Simulation summary

## gas-phase protolysis Rh(C2H4)2(acac) + PH3 → Rh(C2H4)2(PH2) + Hacac, Hacac: acetylacetone (enol), acac: acetylacetonate
transition-state theory with Eckart tunneling on PBE0-D3(BJ)//ωB97X-D3(BJ) results
remark: the same calculation in ωB97M-V missed its lab check on rates
log₁₀ of the rate coefficient in cm³ molecule⁻¹ s⁻¹ at 100 °C in the high-pressure limit: -21.5
log₁₀ of the rate coefficient in cm³ molecule⁻¹ s⁻¹ at 200 °C in the high-pressure limit: -19.7
log₁₀ of the rate coefficient in cm³ molecule⁻¹ s⁻¹ at 300 °C in the high-pressure limit: -18.5
log₁₀ of the rate coefficient in cm³ molecule⁻¹ s⁻¹ at 400 °C in the high-pressure limit: -17.6